Compound	Symmetry	System	Method	Result
zinc-blende InP	F-43m	As on P's site, neutral	HSE06	As–In distance to the 4 nearest In neighbors 2.62 angstrom; As–In bond-stretching force constant (4 nearest In neighbours) 5.9 eV/Å²
bixbyite In2O3	Ia-3	As on O's site, charge +1, As relaxed off the site	r2SCAN	d(As–In) for the 4th closest In atom among the neighbours of As and of its initial site 3.25 angstrom; As–In stretching force constant for the 4th nearest In among the neighbors of As and of its initial site 0.8 eV/Å²